{"compound": "B-Ta2O5", "space_group": "C2/c", "system": "Pt on Ta's site", "method": "DFT (r2SCAN)", "remark": "the spin is unsure", "unpaired electrons (charge -5)": 0.0}
{"compound": "β-carborundum", "system": "Au in an interstitial position (Au_i)", "method": "DFT (r2SCAN)", "remark": "the spin is unsure; a lower state may be missing", "unpaired electrons (charge +1)": 0.0}
{"compound": "magnesium aluminum oxide spinel", "system": "Mn in an interstitial position (Mn_i)", "method": "DFT (r2SCAN)", "remark": "a lower state may be missing", "unpaired electrons (charge +4)": 3, "unpaired electrons (charge +3)": 4, "unpaired electrons (charge +2)": 5, "unpaired electrons (charge +1)": 4, "unpaired electrons (charge 0)": 3, "local moment on the Mn atom (charge +4, in its PAW sphere) [μB]": 2.85}
{"compound": "Al3N4Y", "space_group": "Cm, No. 8", "system": "Au on the Al site (Au_Al), atomically ordered alloy, substitution at the 2a Wyckoff site, 4 neighbouring N atoms, average site–N distance 1.96 Å", "method": "DFT (r2SCAN)", "remark": "the spin is unsure", "unpaired electrons (charge +4)": 0.0, "unpaired electrons (charge +3)": 1, "unpaired electrons (charge -1)": 1, "unpaired electrons (charge -2)": 0.0, "local moment on the Au atom (charge +3, in its PAW sphere) [μB]": 0.03, "local moment on the Au atom (charge -1, in its PAW sphere) [μB]": 0.20}
{"compound": "ferroelectric LiTaO3", "space_group": "R3c", "system": "Br on O's site", "method": "DFT (r2SCAN)", "unpaired electrons (charge +5)": 0.0, "unpaired electrons (charge +3)": 0.0, "unpaired electrons (charge +1)": 0.0, "unpaired electrons (charge 0)": 1}
{"compound": "zircon-type ZrSiO4", "system": "Ru on the Zr site (Ru_Zr)", "method": "DFT (r2SCAN)", "remark": "the spin is unsure", "unpaired electrons (charge +2)": 2, "unpaired electrons (charge +1)": 3, "unpaired electrons (charge -1)": 5, "unpaired electrons (charge -4)": 0.0, "local moment on the Ru atom (charge +2, in its PAW sphere) [μB]": 1.27, "local moment on the Ru atom (charge +1, in its PAW sphere) [μB]": 2.11}
{"compound": "rutile MgF2", "space_group": "P42/mnm", "system": "interstitial Fe", "method": "DFT (r2SCAN)", "remark": "a lower state may be missing", "unpaired electrons (charge +3)": 5, "unpaired electrons (charge +2)": 4, "unpaired electrons (charge +1)": 3, "local moment on the Fe atom (charge +3, in its PAW sphere) [μB]": 4.28, "local moment on the Fe atom (charge +2, in its PAW sphere) [μB]": 3.68, "local moment on the Fe atom (charge +1, in its PAW sphere) [μB]": 2.83}
{"compound": "wurtzite CdSe", "space_group": "P63mc", "system": "interstitial Pd", "method": "r2SCAN+rVV10", "remark": "the spin is unsure; a lower state may be missing", "unpaired electrons (charge +2)": 2, "unpaired electrons (charge +1)": 1, "unpaired electrons (charge 0)": 0.0, "local moment on the Pd atom (charge +2, in its PAW sphere) [μB]": 0.89, "local moment on the Pd atom (charge +1, in its PAW sphere) [μB]": 0.41}
{"compound": "α-quartz germanium oxide", "system": "Se on the O site (Se_O)", "method": "DFT (r2SCAN)", "unpaired electrons (charge +3)": 1, "unpaired electrons (charge +2)": 0.0, "unpaired electrons (charge +1)": 1, "unpaired electrons (charge 0)": 0.0}
{"compound": "tungstic oxide (WO3)", "space_group": "P21/c, No. 14", "system": "Sc on the W site (Sc_W)", "method": "DFT (r2SCAN)", "unpaired electrons (charge +2)": 1, "unpaired electrons (charge +1)": 0.0, "unpaired electrons (charge 0)": 1, "unpaired electrons (charge -1)": 0.0, "unpaired electrons (charge -3)": 0.0}
{"compound": "anosovite-type tritantalum pentanitride", "system": "Cd on the Ta site (Cd_Ta), Wyckoff position 8f, coordinated by 6 N at 2.09 Å on average", "method": "DFT (r2SCAN)", "unpaired electrons (charge +3)": 0.0, "unpaired electrons (charge 0)": 1, "unpaired electrons (charge -1)": 0.0, "unpaired electrons (charge -3)": 0.0}
{"compound": "cubic dysprosium(III) oxide", "system": "Pd in an interstitial position (Pd_i)", "method": "DFT (r2SCAN)", "remark": "the spin is unsure; a lower state may be missing; 4f moments left out", "unpaired electrons (charge +4)": 0.0, "unpaired electrons (charge +3)": 1, "unpaired electrons (charge +1)": 1, "unpaired electrons (charge 0)": 0.0, "unpaired electrons (charge -2)": 0.0, "local moment on the Pd atom (charge +3, in its PAW sphere) [μB]": 0.48}
{"compound": "ordered Mg0.125Zn0.875Se", "space_group": "F-43m, No. 216", "system": "Mn on the Mg site (Mn_Mg), alloy with an ordered atomic arrangement", "method": "DFT (r2SCAN)", "unpaired electrons (charge 0)": 5, "local moment on the Mn atom (charge 0, in its PAW sphere) [μB]": 4.37}
{"compound": "ordered In0.25Al0.75As", "space_group": "P-43m, No. 215", "system": "P on the Al site (P_Al), alloy with an ordered atomic arrangement", "method": "DFT (r2SCAN)", "unpaired electrons (charge +2)": 0.0, "unpaired electrons (charge +1)": 1, "unpaired electrons (charge 0)": 0.0, "unpaired electrons (charge -1)": 1, "unpaired electrons (charge -2)": 0.0, "local moment on the P atom (charge +1, in its PAW sphere) [μB]": 0.10}
{"compound": "ordered Mg0.5Zn0.5O", "space_group": "Pmc21, No. 26", "system": "Cl in an interstitial position (Cl_i), alloy with an ordered atomic arrangement", "method": "DFT (r2SCAN)", "remark": "the spin is unsure; a lower state may be missing; the guest may have taken a host atom's site", "unpaired electrons (charge +1)": 0.0, "unpaired electrons (charge 0)": 1, "unpaired electrons (charge -1)": 0.0, "local moment on the Cl atom (charge 0, in its PAW sphere) [μB]": 0.01}
{"compound": "ordered AlSb0.75As0.25", "space_group": "P-43m, No. 215", "system": "P on the Al site (P_Al), alloy with an ordered atomic arrangement", "method": "r2SCAN+rVV10", "unpaired electrons (charge +2)": 0.0, "unpaired electrons (charge +1)": 1, "unpaired electrons (charge 0)": 0.0, "local moment on the P atom (charge +1, in its PAW sphere) [μB]": 0.09}